crystal & space group & system & theory & remark & result & measured \\
\hline
triclinic S1 Se2 Sn3 Te3 & #1 & - & rVV10 & without LO-TO splitting & ω$_{max}$(Γ) 217 cm-1 & - \\
tetragonal Ga2 La4 N1 & #139 & - & vdW-DF2 & doubtful: it relaxed to a cell whose proportions differ from the given one's by over 8% & atomic volume 30.3 Å^3/atom & - \\
RbAsS2 & Cc & -1% biaxial strain in the (010) plane & DFT (PBEsol) & without LO-TO splitting & ω$_{max}$(Γ) 428 cm-1 & - \\
C15 NbCr$_{2}$ & - & -1.6% [001] uniaxial strain & DFT (PBEsol) & - & lowest zone-centre optic mode frequency (negative when imaginary) 193.5 cm-1 & - \\
hexagonal Ge1 Ta1 & #187 & - & PET-OMAD-S (machine-learned potential) & - & atomic volume 16.4 Å^3/atom & - \\
monoclinic Cu2SiS3 & Cc & +1.5% biaxial strain in the (001) plane & DFT (r2SCAN) & - & atomic volume 17.8 Å^3/atom & - \\
Cd4MgSe4Te & Imm2 & - & PET-OMat-S (machine-learned potential) & - & VRH shear modulus G 14.67 GPa; Hill-averaged Young's modulus 39.44 GPa; isotropic Poisson ratio (VRH) 0.344; longitudinal sound speed in the polycrystalline material 3.522 km s⁻¹; speed of sound (shear waves, polycrystal) 1.717 km s⁻¹; θ$_{D}$ from elastic constants 183.6 K & - \\
tetragonal Al2 Ba1 Mg6 & #123 & - & DFT (PBEsol) & - & atomic volume 24.7 Å^3/atom & - \\
TaNbW6 & Cmmm & - & r2SCAN+SOC & - & atomic volume 16.3 Å^3/atom & - \\
orthorhombic Al1 Au1 Ga2 Ir2 Ti3 & #38 & - & DFT (PBEsol) & - & lowest zone-centre optic mode frequency (negative when imaginary) 80.42 cm-1 & - \\
CaF2-type nickel disilicide & - & +2.25% biaxial (110) strain at constant perpendicular cell length & MACE-MPA-0 (machine-learned potential) & without LO-TO splitting & ω$_{max}$(Γ) 258 cm-1 & - \\
NbRhSn half-Heusler & - & -0.75% [111] uniaxial strain & DFT (r2SCAN) & - & lattice constant a 6.162 angstrom; ρ 8.927 g/cm³; mean nearest-neighbour (NN) spacing 2.654 angstrom; minimum distance from Rh to its nearest neighbors 2.650 angstrom; longest Rh bond length in the first coordination shell 2.675 angstrom; mean transverse strain ε$_{trans}$ 0.235 % & unstrained NbRhSn (AgAsMg type, F-43m): density 9.06 g/cm³ (powder, X-ray density); unstrained NbRhSn (MgAgAs type, F-43m): a = 6.132 Å \\